{"formula": "KScS2", "sg": "P-3m1", "xc": "LDA", "lowest optical phonon at the zone centre (negative if imaginary) [cm⁻¹]": 105.2}
{"formula": "Al4NAs2P", "sg": "R3m", "xc": "PET-OMat-S (machine-learned potential)", "lowest optical phonon at the zone centre (negative if imaginary) [cm⁻¹]": 59.80}
{"formula": "TaPt", "sg": "Amm2", "case": "same cell size and shape as MoPt", "xc": "r2SCAN", "lowest optical phonon at the zone centre (negative if imaginary) [cm⁻¹]": 94.01}
{"formula": "BaSrPt2Ga2", "sg": "P-3m1", "xc": "HSE06", "lowest optical phonon at the zone centre (negative if imaginary) [cm⁻¹]": 46.74}